Calculated properties

The reaction HCl(g) → Cl(surface) + 1/2 H2(g) on Cl-covered Mo(110) at a coverage of 4.8 Cl atoms/nm², starting from the clean surface (0.84 nm^2 surface supercell) was studied in RPBE//r2SCAN+rVV10 (remark: r2SCAN+rVV10 missed its lab check), where its mean differential reaction energy over the range from zero to this coverage equals -1.61 eV.
The reaction OH(surface) + 1/2 Cl2(g) → Cl(surface) + 1/2 O2(g) + 1/2 H2(g) on m-HfO2(-111) with 2.3 terminal and 2.3 bridging OH nm⁻², after Cl substitution of 1.5 OH nm⁻² (1.31 nm^2 surface supercell) was studied in rev-vdW-DF2//r2SCAN+rVV10 (remark: not checked against measurements), where its mean differential reaction energy over the range from zero to this coverage equals 1.10 eV.
The reaction Cl(g) → Cl(surface) on Cl-covered Ir(111) at a coverage of 5.2 Cl atoms/nm², starting from the clean surface (0.76 nm^2 surface supercell) was studied in r2SCAN+rVV10 (remark: this method missed its lab check), where its mean differential reaction energy over the range from zero to this coverage equals -3.27 eV.
Within r2SCAN+rVV10, the reaction 1/2 H2(g) → H(surface) on previously adsorbate-free (111) face of bixbyite-structure In2O3 carrying 2.3 hydrogen adatoms per square nanometer (1.78 nm^2 surface supercell) (remark: not checked against measurements; electrons probably enter the slab's conduction band, so it's sensitive to the cell and method) is found to have a mean differential reaction energy over the range from zero to this coverage of -0.60 eV.
Within rev-vdW-DF2//r2SCAN+rVV10, the reaction 1/2 F2(g) → F(surface) on initially bare RuAl(110), after adsorbing 1.0 F per nm² (1.00 nm² cell) (remark: r2SCAN+rVV10 missed its lab check; r2SCAN+rVV10's magnetism here may be an artefact) is found to have a mean differential reaction energy over the range from zero to this coverage of -3.51 eV.
The reaction O(surface) + 2 HF(g) → 2 F(surface) + H2O(g) on fluorinated wurtzite ZnO(0001), with 5.6 bridging F per nm², after replacing 0.9 O per nm² by 2 F each (1.08 nm² cell) was studied in RPBE//r2SCAN+rVV10 (remark: not checked against measurements; a rebuilt layer, which a real surface needn't reach; the polar slab has an unscreened field), where its mean differential reaction energy over the range from zero to this coverage equals -1.37 eV.
The reaction Cl(g) → Cl(surface) on initially bare Ru(0001), after adsorbing 1.3 Cl per nm² (0.76 nm² cell) was studied in r2SCAN+rVV10 (remark: this method missed its lab check), where its mean differential reaction energy over the range from zero to this coverage equals -4.13 eV.
Within rev-vdW-DF2//r2SCAN+rVV10, the reaction 1/2 H2(g) → H(surface) on initially bare CoSi2(111), ending in a Si-Co-Si trilayer, after adsorbing 24.6 H per nm² (1.10 nm^2 surface supercell) (remark: not checked against measurements; a rebuilt layer, which a real surface needn't reach) is found to have a mean differential reaction energy over the range from zero to this coverage of -0.03 eV and a mean energy change of the reaction on going from 16.4 nm⁻² to this coverage of 0.34 eV.
The reaction 1/2 F2(g) → F(surface) on bare buckled-dimer Ge(100), p(2×2) cell, following fluorine adsorption to 6.3 × 10¹⁴ cm⁻² (1.28 nm^2 surface supercell) was studied in r2SCAN+rVV10 (remark: this method missed its lab check on metals), where its mean differential reaction energy over the range from zero to this coverage equals -3.75 eV and its mean energy change of the reaction on going from 4.7 nm⁻² to this coverage equals -3.69 eV.
Within (RPA+rSE)@PBEsol//r2SCAN+rVV10, the reaction OH(surface) + HBr(g) → Br(surface) + H2O(g) on rearranged OH-terminated amorphous InGaZnO4 with 0.9 OH/nm² replaced by Br (1.16 nm^2 surface supercell) (remark: not checked against measurements; one patch of a glass that a learned potential made) is found to have a mean differential reaction energy over the range from zero to this coverage of -0.93 eV.
Within r2SCAN+rVV10, the reaction 1/2 S2(g) → S(surface) on S-covered Al(111) at a coverage of 1.2 S atoms/nm², starting from the clean surface (0.83 nm^2 surface supercell) (remark: this method missed its lab check) is found to have a mean differential reaction energy over the range from zero to this coverage of -2.76 eV.
The reaction HBr(g) → Br(surface) + 1/2 H2(g) on initially bare Ag(100), after adsorbing 0.8 Br per nm² (1.33 nm² cell) was studied in rev-vdW-DF2//r2SCAN+rVV10 (remark: r2SCAN+rVV10 missed its lab check), where its mean differential reaction energy over the range from zero to this coverage equals -1.28 eV.
The reaction S(surface) + O2(g) → 2 O(surface) + 1/2 S2(g) on single layer of MoS2 in which 11.5 sulfur atoms per nm² have each been exchanged for 2 O (1.40 nm^2 surface supercell) was studied in rev-vdW-DF2//r2SCAN+rVV10 (remark: not checked against measurements; a rebuilt layer, which a real surface needn't reach), where its mean differential reaction energy over the range from zero to this coverage equals -1.93 eV.
Within rev-vdW-DF2//r2SCAN+rVV10, the reaction H(surface) + HF(g) → F(surface) + H2(g) on Si0.5Ge0.5(100)-(2×1) with one H per dimer atom, after substituting F for 3.3 H per nm² (1.23 nm^2 surface supercell) (remark: r2SCAN+rVV10 missed its lab check on metals; one random arrangement of the alloy) is found to have a mean differential reaction energy over the range from zero to this coverage of -0.99 eV and a mean energy change of the reaction on going from 1.6 nm⁻² to this coverage of -0.98 eV.
The reaction HF(g) → HF(surface, split or whole) on initially bare Si(100), with buckled dimers (p(2×2)), after adsorbing 0.8 HF per nm² (1.18 nm² cell) was studied in r2SCAN+rVV10 (remark: this method missed its lab check on metals), where its mean differential reaction energy over the range from zero to this coverage equals -3.11 eV.
Within r2SCAN+rVV10, the reaction HF(g) → HF(surface, split or whole) on initially clean InP(110) with 8.2 adsorbed HF molecules per nm² (1.47 nm^2 surface supercell) (remark: this method missed its lab check on metals; a rebuilt layer, which a real surface needn't reach) is found to have a mean differential reaction energy over the range from zero to this coverage of -1.03 eV and a mean energy change of the reaction on going from 6.1 nm⁻² to this coverage of -0.88 eV.